Calculated properties

Within RPBE//rev-vdW-DF2, the reaction SiH2OH* → SiHOH* + H* on Mo(111) (remark: not checked against measurements) is found to have a reaction energy for separately adsorbed reactants and products of -0.18 eV. Within BEEF-vdW on rescaled rev-vdW-DF2 geometries, outdiffusion of nitrogen at the IrSi(011) surface with Si termination (axes b < a < c, 1.3 N atoms/nm², from its most stable site up to 2.15 Å deep to that on the surface) (remark: not checked against measurements; a whole plane shifted sideways, so it may depend on the slab's size) is found to have an Ea (overall, without ZPE) of 0.70 eV. the gas-phase reaction of CuI with SiH2Cl2 giving the oxidative-addition product CuH(SiHCl2)I was studied in r2SCAN-D4//ωB97X-D3(BJ) (remark: the same calculation in ωB97M-V missed its lab check on transition metals' reaction enthalpies; a species has a lower, rearranged form; a species is a high-lying triplet, not what would really form), where its molar reaction enthalpy ΔrH at T = 298 K equals 123.0 kJ mol⁻¹. Within transition-state theory on r2SCAN-D4//PBE0-D3(BJ), the gas-phase reaction HfCl4 + HF → HfFCl3 + HCl (remark: not checked against measurements; the reactants first form a complex; the barrier from the reactants' complex may be much higher) is found to have a log10 of the pseudo-first-order rate constant in s⁻¹ at 100 Pa of co-reactant and 200 °C of 4.6, a log10 of the pseudo-first-order rate constant in s⁻¹ at 100 Pa of co-reactant and 300 °C of 4.4 and a log10 of the pseudo-first-order rate constant in s⁻¹ at 100 Pa of co-reactant and 400 °C of 4.3.